Computed values

Task: estimate the rev-vdW-DF2 result for the band of the symmetric Si-N stretch of NH bonded to two Si (mixed with the rock of CH3 bonded to Si; symmetric Si-C stretch of CH3 bonded to Si; one mode per cell) at the reacting site after the step N-H* + SiMe2(NMe2)2 → N-SiMe2(NMe2)* + HNMe2 on β-Si3N4(0001) with NH2 and NH coverages of 6.0 and 6.0 nm⁻² (A_cell = 1.5 nm²) (remark: such values missed their lab check in r2SCAN+rVV10; the product may have lower forms; less sure, as it couples to atoms that were held).
Answer: vibrational frequency in the harmonic approximation 687 1/cm

Q: What does rev-vdW-DF2 give for the band of the bend of SiH bonded to two Cl and Si (the higher in wavenumber of 2 such; one mode per cell) at the reacting site after the step SiH2Cl2(g) → SiHCl2* + H* (at two bonded surface atoms (bare Si and bare Si)) on Si(110) slab with H atoms on the remaining surface sites (A_cell = 1.3 nm²) (remark: the product may have lower forms)?
A: The vibrational frequency in the harmonic approximation is 756 1/cm.